Calculated properties

When near-interface H interstitial in Al$_{2}$O$_{3}$/Ge(001) (1.8 Å into the amorphous Al2O3 from interface 1, the upper (001) face of Ge against Al2O3, bonded to 1 O at charge +1, bonded to 1 O at charge -1) is calculated with hybrid DFT (HSE06) (remark: one site in one model; the H stays a proton, with its electrons on the stack's own atoms; this method missed its lab check; includes rebonding), the mass-weighted displacement ΔQ between the charge states (+1/-1) is 17.2 amu^½ Å.

We ran hybrid DFT (HSE06) on Zn on the Si site (ZnSi) in zinc-blende silicon carbide (net magnetization 3 μB (q = +1), 2 μB (q = 0)) and found that its mass-weighted displacement ΔQ between the charge states (+1/0) is 0.98 amu^½ Å and its largest displacement of an atom between the charge states (+1/0) is 0.09 Å.